Task: estimate the DFT-r2SCAN result for a (100)-oriented film of Al2BaS4 (about 8 Å thick, orientation given in the ordered crystal's axes, with tellurium in place of the outermost sulfur).
Answer: electron affinity (EA) 3.13 eV